According to a learned potential, on a structure that the potential relaxed and DFT didn't, BC2Ca3F (space group #62) has a volume by a learned potential, on a structure that it relaxed and DFT didn't of 16.78 Å³ per atom, a formation energy by a learned potential, on a structure that it relaxed and DFT didn't of -0.914 eV per atom and an energy above rivals by a learned potential, on a structure that it relaxed and DFT didn't of 205 meV per atom. At the DFT-r2SCAN level, the (100) surface of Lu2Ta3ReRu8OsSn5 (space group P1) shows a surface energy of 2.31 J/m2.